DFT results

Se-doped AlAs (F-43m, 6.8×10²⁰ cm⁻³, 3.12% of As sites substituted), periodic array of neutral dopants, at the undoped r2SCAN lattice, no spin-orbit coupling by TASK on r2SCAN geometries (remark: not checked against measurements) → impurity potential seen by electrons 0.00 eV from EC at a crystal momentum transfer of 1.11 Å⁻¹ (rms matrix element × V_cell) 66 eV Å³
Zn-site-doped ZnO (P63mc, [Ti]/([Ti]+[Zn]) = 6.25%, N_Ti = 2.6×10²¹ cm⁻³), periodic array of neutral dopants, at the undoped r2SCAN lattice, site symmetry m, no spin-orbit coupling by HSE06 on r2SCAN geometries (remark: not checked against measurements; another form is close in energy, and other methods may prefer it) → impurity potential seen by electrons 1.05 eV from EC at a crystal momentum transfer of 0.60 Å⁻¹ (rms matrix element × V_cell) 13 eV Å³
MgZnO₂ in space group Pmc2₁ with 1.56% H substitution on the O sublattice, 6.6×10²⁰ cm⁻³, ordered alloy, periodic array of neutral dopants, site beside 2 Mg and 2 Zn, at the undoped r2SCAN lattice, site symmetry m, no spin-orbit coupling by TASK on r2SCAN geometries (remark: not checked against measurements; another form is close in energy, and other methods may prefer it) → impurity potential seen by electrons 0.78 eV from EC at a crystal momentum transfer of 0.56 Å⁻¹ (rms matrix element × V_cell) 120 eV Å³
Sn-doped Si₃Ge (P-4m2, 0.521% of Si sites substituted, 1.9×10²⁰ cm⁻³), ordered alloy, periodic array of neutral dopants, site beside 2 Si and 2 Ge, at the undoped r2SCAN lattice, site symmetry mm2, no spin-orbit coupling by r²SCAN (remark: not checked against measurements; another form is close in energy, and other methods may prefer it) → impurity potential seen by electrons 0.20 eV from EC at a crystal momentum transfer of 0.40 Å⁻¹ (rms matrix element × V_cell) 11 eV Å³
cubic ZnS:Al (F-43m) with Al_Zn on 3.12% of Zn sites, 8.0×10²⁰ cm⁻³, periodic array of neutral dopants, at the undoped r2SCAN lattice, no spin-orbit coupling by LAK on r2SCAN geometries (remark: not checked against measurements) → impurity potential seen by electrons 1.17 eV from EC at a crystal momentum transfer of 0.58 Å⁻¹ (rms matrix element × V_cell) 17 eV Å³
InGaZnO4 (R3m) with La on 11.1% of the Zn sites (1.4×10²¹ cm⁻³), crystal with Ga and Zn in separate layers, periodic array of neutral dopants, at the undoped r2SCAN lattice, no spin-orbit coupling by TASK on r2SCAN geometries (remark: not checked against measurements) → impurity potential seen by electrons 1.51 eV from EC at a crystal momentum transfer of 0.73 Å⁻¹ (rms matrix element × V_cell) 17 eV Å³
InSb (F-43m) with Bi on 1.56% of the Sb sites (2.3×10²⁰ cm⁻³), periodic array of neutral dopants, at the undoped r2SCAN+rVV10 lattice, no spin-orbit coupling by LAK on r2SCAN geometries (remark: not checked against measurements) → impurity potential seen by electrons 0.75 eV from EC at a crystal momentum transfer of 0.83 Å⁻¹ (rms matrix element × V_cell) 27 eV Å³
anatase TiO₂ (I41/amd) doped with Hf on 6.25% of the Ti sites (1.8×10²¹ cm⁻³), periodic array of neutral dopants, at the undoped r2SCAN lattice, no spin-orbit coupling by LAK on r2SCAN geometries (remark: not checked against measurements) → impurity potential seen by electrons 0.12 eV from EC at a crystal momentum transfer of 0.66 Å⁻¹ (rms matrix element × V_cell) 38 eV Å³
Si_In-substituted γ-InSe (R3m) at an Si fraction of 3.12% on the In site, 5.3×10²⁰ cm⁻³, bulk layered crystal, periodic array of neutral dopants, site beside 3 Se and 1 In (in its layer's upper half, along z), at the undoped r2SCAN+rVV10 lattice, site symmetry 3m, no spin-orbit coupling by HSE06 on r2SCAN+rVV10 geometries (remark: not checked against measurements; another form is close in energy, and other methods may prefer it) → impurity potential seen by electrons 0.76 eV from EC at a crystal momentum transfer of 0.94 Å⁻¹ (rms matrix element × V_cell) 40 eV Å³